Simulation summary

A W<sub>Si</sub> center in zinc-blende silicon carbide (3C polytype, charge +1, spin 1/2, about D2d symmetry, nucleus: C with 4 Si at 1.88 to 1.89 Å, 3.63 Å from the atom with the most spin, mean of 4 alike) was studied in PBEsol on HSE06 geometries (remark: not a gapped ground state in this method), where its isotropic ¹³C hyperfine coupling a equals 0.16 MHz, its axial ¹³C hyperfine coupling b (A∥ = a + 2b) equals 0.20 MHz and its net spin on the atom (in its Voronoi cell) equals 0.001 electrons.
A Li<sub>C</sub> center in diamond (carbon) (charge 0, spin 3/2, about C3v symmetry, nucleus: C with 4 C at 1.48 to 1.55 Å, 1.48 Å from the atom with the most spin, mean of 3 alike) was studied in PBEsol on HSE06 geometries, where its isotropic ¹³C hyperfine coupling a equals -4.19 MHz, its axial ¹³C hyperfine coupling b (A∥ = a + 2b) equals 1.01 MHz and its net spin on the atom (in its Voronoi cell) equals 0.016 electrons.